DFT results

Pca2₁ HfO2 with Y on 6.25% and P on 6.25% of the cation sites, unstressed, disorder represented by a single Hf28Y2P2O64 quasirandom cell by r2SCAN+rVV10 => average QTAIM atomic charge of Y 2.26 e, average QTAIM atomic charge of Hf 2.73 e, average QTAIM atomic charge of P 3.85 e, average QTAIM atomic charge of O -1.38 e
cation–anion codoped Pca2₁ HfO2 (Y on 3.12% of cation sites, H on 1.56% of anion sites), unstressed, disorder represented by a single Hf31YO63H quasirandom cell by r2SCAN+rVV10 => average QTAIM atomic charge of Y 2.22 e, average QTAIM atomic charge of Hf 2.73 e, average QTAIM atomic charge of O -1.37 e, average QTAIM atomic charge of H -0.66 e